formula & space group & case & method & remark & result \\
\hline
bare β-Si$_3$N$_4$ (0001) surface & - & W atom (bonded to 4 N, and to 3 N of the surface) of intact adsorbed W(NtBu)2(NMe2)2, adsorption density 0.67 nm⁻² & r2SCAN+rVV10 & the surface is metastable, as it has a lower form; partly dissociated, with a bond stretched by over 18% & smallest bonded W–N distance 1.77 Å; longest W–N bond length 2.41 Å; shortest W(adsorbate)–N(surface) bond length 2.34 Å; longest W–N(surf) bond length 2.43 Å; z − z(top heavy atom of the adsorbate-free surface) 1.1 Å \\
reaction Co(iPr-amd)* + H* → Co* + HiPr-amd* on Co/Si-terminated CoSi2(110) & - & HiPr-amd: N,N'-diisopropylacetamidine, iPr-amd: N,N'-diisopropylacetamidinate & harmonic transition-state theory on RPBE//rev-vdW-DF2 & - & log10 k$_{fwd}$ (s⁻¹ per site, unit coverages) at 200 °C 3.3; log10 k$_{fwd}$ (s⁻¹ per site, unit coverages) at 300 °C 5.1; log10 k$_{fwd}$ (s⁻¹ per site, unit coverages) at 400 °C 6.4; common logarithm of the rate constant of the back reaction in s⁻¹ per site, at 300 °C and unit coverages 6.1 \\
gaseous Bi(OtBu)3 & - & name: tris(tert-butoxo)bismuth & G0W0@ωB97X-D3(BJ)//ωB97X-D3(BJ) & not checked against measurements & electron binding energy of occupied level 8, numbered downward from the highest with degenerate levels taken together 12.5 eV; electron binding energy of occupied level 9, numbered downward from the highest with degenerate levels taken together 12.6 eV; electron binding energy of occupied level 10, numbered downward from the highest with degenerate levels taken together 12.9 eV; electron binding energy of occupied level 11, numbered downward from the highest with degenerate levels taken together 13.2 eV; electron binding energy of occupied level 12, numbered downward from the highest with degenerate levels taken together 13.5 eV; electron binding energy of occupied level 13, numbered downward from the highest with degenerate levels taken together 13.9 eV \\
4H-SiC(0001):H (1 H per top Si) & - & etch step (*C)3Si• + Cl2(g) → (*C)3SiCl + Cl(g) (the dangling bond taking Cl from Cl2), supercell cross-section 0.98 nm² & HSE06-D3(BJ)//r2SCAN+rVV10 with a CCSD(T) cluster correction & not checked against measurements; its electronic state is in doubt; on the hexagonally stacked one of this polytype's two terraces & desorption energy of the gas-phase product 0.07 eV \\
zircon (ZrSiO$_4$) & - & H$_{\mathrm{i}}$–F$_{\mathrm{O}}$ center, charge -1, spin 1/2, about C1 symmetry, nucleus: F with 1 Si at 1.96 Å, 1 H at 2.03 Å and 2 Zr at 2.25 to 2.30 Å, part of the defect, 2.3 Å from the atom with the most spin & HSE06 hybrid DFT & in a test radical the isotropic part was over 25% off the all-electron value & isotropic part of the fluorine-19 hyperfine coupling 8.42 MHz; ¹⁹F axial hyperfine parameter (A∥ − a$_{iso}$)/2 12.7 MHz \\
diamond (carbon) & - & H$_{\mathrm{i}}$–Sn$_{\mathrm{C}}$ center, most stable geometry for each charge state & DD-r2SCAN & the pair may not be bound & lowest diagonal component of the elastic dipole tensor in its principal axes, for charge state -1 and a Fermi level at the valence band edge (positive if it swells the crystal) 43.9 eV; elastic dipole P$_{mid}$ (intermediate eigenvalue, positive for outward expansion of the crystal), charge -1, E$_F$ = VBM 56.7 eV; highest principal component of the elastic dipole tensor, P$_{max}$ (charge state -1, Fermi level at the valence band maximum, positive for expansion of the host) 91.8 eV \\
magnesium oxide (MgO) & Fm$\bar{3}$m & Sc$_{\mathrm{Mg}}$–B$_{\mathrm{Mg}}$ center, charge +1, spin 1/2, about Cs symmetry, nucleus: Mg with 6 O at 2.04 to 2.12 Å and 1 B at 2.53 Å, 2.53 Å from the atom with the most spin & DD-PBE0 on HSE06 geometries & the isotropic part lacks core polarization & ²⁵Mg isotropic hyperfine coupling constant -3.09 MHz; axial component b of the ²⁵Mg hyperfine tensor (A$_∥$ = A$_{iso}$ + 2b) -0.15 MHz \\
pristine (110) surface of rutile TiO$_2$ & - & ordered monolayer of the carboxylic acid C12H24O2 (R-COOH → RCOO* + H*, R = undecyl, H* on a surface anion), packing density 5.23 molecules/nm², 2 per supercell & rev-vdW-DF2 & this kind of calculation missed its lab check; sensitive to the slab's thickness; not every molecule is bonded to the surface; protons moved, so the layer isn't quite the equation's product & monolayer height, measured from the uncoated surface's highest atom to the molecules' highest atom with H omitted 15.0 Å \\